Computed values

- Nb₂V₃Ru (R3̄m): r2SCAN states at the Fermi level 0.72 per eV per atom
- Sc₃HfIr₁₂ (P4/mmm): r2SCAN interband ε2 (0.5 eV) 54, interband ε2 (0.75 eV) 49, interband ε2 (1 eV) 65, interband ε2 (1.25 eV) 55, interband ε2 (1.5 eV) 29, interband ε2 (2 eV) 27
- LaHPo (P6̄m2): r2SCAN energy above hull 0.0 meV/atom, cohesive energy 4.11 eV/atom, density 7.94 g/cm³, formation energy with spin-orbit coupling -1.229 eV/atom
- Ca₃Au₄Zn₇ (C2/m): r2SCAN states at the Fermi level 0.38 per eV per atom
- CdCrPuO₆ (P3̄1c): HSE06 calculated band gap 1.63 eV
- Cs₂HgPo (Fm3̄m): r²SCAN+rVV10 mean Bader charge (Cs) 0.72 e, mean Bader charge (Hg) -0.16 e, mean Bader charge (Po) -1.27 e
- PaHSeBr (R3m): r²SCAN+rVV10 field gradient Vzz (H) -0.48 ×10²¹ V/m², field gradient's asymmetry (H) 0.00, quadrupole coupling size (H) 0.033 MHz, highest NQR line (H) 0.025 MHz, field gradient Vzz (Se) 2.59 ×10²¹ V/m², field gradient's asymmetry (Se) 0.00
- Sc₂BiP (R3̄m): r2SCAN interband ε2 (0.5 eV) 16, interband ε2 (0.75 eV) 12, interband ε2 (1 eV) 13, interband ε2 (1.25 eV) 12, interband ε2 (1.5 eV) 11, interband ε2 (2 eV) 13
- Zr3TiRh2 (P4mm): r2SCAN shear modulus 55.4 GPa, Young's modulus 148 GPa, Poisson ratio 0.33, density 7.99 g/cm³, hydrostatic bulk modulus 146 GPa, universal anisotropy index 0.15
- V₃Rh (Cmcm): r2SCAN electrons per atom (filled shells, V 3d) 3.9, band centre from the Fermi level (filled shells, V 3d) -1.89 eV, electrons per atom (filled shells, Rh 4d) 8.2, band centre from the Fermi level (filled shells, Rh 4d) -3.98 eV
- Y₄PdAu₃ (Pmm2): r2SCAN mean Bader basin volume (Y) 16.2 Å³, mean Bader basin volume (Pd) 29.0 Å³, mean Bader basin volume (Au) 31.4 Å³
- Ag₆TeS₂ (C2/m): r²SCAN+rVV10 nearest neighbours (Ag–S) 2.46 Å, nearest neighbours (Ag–Te) 2.69 Å